First-principles data

Compound	Symmetry	Case	Theory	Result
Cu2HgO4	I41/amd	-	r2SCAN meta-GGA	rms displacement at 298 K (Cu, c) 0.120 Å; rms displacement at 298 K (Cu, perpendicular to c) 0.095 Å; rms displacement at 298 K (Hg, c) 0.103 Å; rms displacement at 298 K (Hg, perpendicular to c) 0.165 Å; rms displacement at 298 K (O, c) 0.129 Å; rms displacement at 298 K (O, perpendicular to c) 0.104 Å
CsAu3Se2	P-3m1	holes	r2SCAN+SOC	Seebeck coefficient at 900 K (doping 1e+18 per cm³) 647 μV/K; Seebeck coefficient at 900 K (doping 1e+19 per cm³) 449 μV/K; Seebeck coefficient at 900 K (doping 1e+20 per cm³) 259 μV/K; Seebeck coefficient at 900 K (doping 1e+21 per cm³) 103 μV/K